- a-C:H network whose H atomic fraction is 36% (represented by C96H54), reaction C=C + HF → C(F)-CH of one molecule with one C=C bond, at one 1.32 Å bond picked as typical, with the attacked C bonded to 3 C, and the double bond's other C to 3 C at angles of 116° and 126° to the bond, in the product: r2SCAN+rVV10 (remark: the glass is a bond-switching model) Bader charge on the attacked C atom 0.47 e, Bader charge of the double bond's other C 0.03 e, partial charge (Bader) on the molecule's F -0.66 e, Bader charge on the transferred H atom 0.04 e